{"formula": "Tc3N2", "sg": "R-3m", "xc": "r2SCAN", "shear modulus [GPa]": 176, "Young's modulus E [GPa]": 456}
{"formula": "AlF3 (aluminum trifluoride)", "sg": "P6322", "xc": "r2SCAN", "net magnetization [μ_B/atom]": 0.00}
{"formula": "Mn2Ni5Pd", "sg": "I4/mmm", "case": "transition: Curie", "xc": "PBE linear response, Monte Carlo", "TC (linear response) [K]": 729}
{"formula": "Ti5VSb2", "sg": "P-4m2", "xc": "PBEsol", "ρ [g cm⁻³]": 6.67, "density of states at the Fermi level [per eV per atom]": 1.74}